the study of doping limits (r2SCAN, against HSE06's band edges) gives O6 Sn2 Ti1 (P4$_{2}$/mnm) an E$_{pin}$(p-type) − E$_{VBM}$ of 1.03 eV and an n-type doping limit below the CBM of -0.54 eV.
the study of doping limits (r2SCAN+rVV10, against HSE06's band edges) predicts that Ag1 Cs1 Te1 (Pmma) has an E$_{pin}$(p-type) − E$_{VBM}$ of 0.27 eV, an n-type doping limit below the CBM of 0.64 eV and a minimum of the electron and hole doping limits of 0.27 eV.
the study of doping limits (r2SCAN+rVV10, against HSE06's band edges) gives WMoTe4 (P-6m2) an E$_{pin}$(p-type) − E$_{VBM}$ of -1.17 eV and an n-type doping limit below the CBM of -0.71 eV.
the study of doping limits (r2SCAN, against HSE06's band edges) gives Ir1 P1 Ti1 (F-43m) an E$_{pin}$(p-type) − E$_{VBM}$ of -0.14 eV and an n-type doping limit below the CBM of 0.14 eV.
the study of doping limits (r2SCAN+rVV10, against HSE06's band edges) gives Ag1 I1 (P-3m1) an E$_{pin}$(p-type) − E$_{VBM}$ of -0.03 eV and an n-type doping limit below the CBM of 0.98 eV.
the study of doping limits (r2SCAN+rVV10, against HSE06's band edges) gives Al4 Cd1 Li2 Te8 (C2) an E$_{pin}$(p-type) − E$_{VBM}$ of 0.78 eV, an n-type doping limit below the CBM of 0.85 eV and a minimum of the electron and hole doping limits of 0.78 eV.
the study of doping limits (r2SCAN+rVV10, against HSE06's band edges) gives Ca2SeS (R-3m) an E$_{pin}$(p-type) − E$_{VBM}$ of -0.53 eV and an n-type doping limit below the CBM of -1.35 eV.
the study of doping limits (r2SCAN+rVV10, against HSE06's band edges) predicts that Ag1 Au2 In3 O6 (C2/m) has an E$_{pin}$(p-type) − E$_{VBM}$ of -0.77 eV and an n-type doping limit below the CBM of 0.03 eV.
the study of doping limits (r2SCAN, against HSE06's band edges) gives Pr2SiO4Te (P21/c) an E$_{pin}$(p-type) − E$_{VBM}$ of -0.43 eV.
the study of doping limits (r2SCAN, against HSE06's band edges) predicts that Bi1 O6 Pm3 (Ia-3) has an E$_{pin}$(p-type) − E$_{VBM}$ of 0.03 eV and an n-type doping limit below the CBM of 1.74 eV.
the study of doping limits (r2SCAN, against HSE06's band edges) gives Sr2SnSe3 (P-3m1) an E$_{pin}$(p-type) − E$_{VBM}$ of 0.22 eV, an n-type doping limit below the CBM of 0.69 eV and a max(n-type doping limit below CBM, p-type doping limit above VBM) of 0.69 eV.
the study of doping limits (r2SCAN, against HSE06's band edges) predicts that ordered LiSrSb$_{0.75}$As$_{0.25}$ (Pm) has an E$_{pin}$(p-type) − E$_{VBM}$ of -0.81 eV and an n-type doping limit below the CBM of -0.21 eV.
the study of doping limits (r2SCAN, against HSE06's band edges) predicts that O13 Sn5 Zn1 Zr1 (C2/m) has an E$_{pin}$(p-type) − E$_{VBM}$ of 1.75 eV and an n-type doping limit below the CBM of -0.21 eV.
the study of doping limits (r2SCAN, against HSE06's band edges) gives Ge1 Mg2 Se4 (Pnma) an E$_{pin}$(p-type) − E$_{VBM}$ of 0.15 eV, an n-type doping limit below the CBM of 0.32 eV and a minimum of the electron and hole doping limits of 0.15 eV.
the study of doping limits (r2SCAN, against HSE06's band edges) gives TiSi2O6 (C2/c) an E$_{pin}$(p-type) − E$_{VBM}$ of 1.35 eV and an n-type doping limit below the CBM of -1.03 eV.
the study of doping limits (r2SCAN, against HSE06's band edges) predicts that Ni1 O2 Sr1 (C2/c) has an E$_{pin}$(p-type) − E$_{VBM}$ of -0.40 eV and an n-type doping limit below the CBM of 1.03 eV.
the study of doping limits (r2SCAN, against HSE06's band edges) predicts that Ba3Sr3In2Ir2O12 (R32) has an E$_{pin}$(p-type) − E$_{VBM}$ of -1.54 eV and an n-type doping limit below the CBM of 1.72 eV.
the study of doping limits (r2SCAN+rVV10, against HSE06's band edges) predicts that B9 C2 N9 (Pm) has an E$_{pin}$(p-type) − E$_{VBM}$ of -0.56 eV and an n-type doping limit below the CBM of 0.21 eV.
the study of doping limits (r2SCAN, against HSE06's band edges) gives Cs3 P1 S4 (Pnma) an E$_{pin}$(p-type) − E$_{VBM}$ of 0.10 eV and an n-type doping limit below the CBM of 0.69 eV.
the study of doping limits (r2SCAN, against HSE06's band edges) gives ordered Sn$_{0.1}$Ge$_{0.1}$Si$_{0.8}$ (Cm) an E$_{pin}$(p-type) − E$_{VBM}$ of -1.62 eV and an n-type doping limit below the CBM of -0.82 eV.
the study of doping limits (r2SCAN, against HSE06's band edges) gives Rb2MgZn2Sn2S8 (C2) an E$_{pin}$(p-type) − E$_{VBM}$ of 0.90 eV, an n-type doping limit below the CBM of 1.04 eV and a minimum of the electron and hole doping limits of 0.90 eV.
the study of doping limits (r2SCAN+rVV10, against HSE06's band edges) predicts that ordered In$_{0.75}$Al$_{0.25}$Sb$_{0.5}$As$_{0.5}$ (C2) has an E$_{pin}$(p-type) − E$_{VBM}$ of -0.51 eV and an n-type doping limit below the CBM of -0.53 eV.
the study of doping limits (r2SCAN+rVV10, against HSE06's band edges) gives Ga6 Se1 Te5 (P-1) an E$_{pin}$(p-type) − E$_{VBM}$ of -0.59 eV.
the study of doping limits (r2SCAN, against HSE06's band edges) predicts that ordered In$_{0.75}$Ga$_{0.25}$N (I-42m) has an E$_{pin}$(p-type) − E$_{VBM}$ of 0.14 eV and an n-type doping limit below the CBM of -2.63 eV.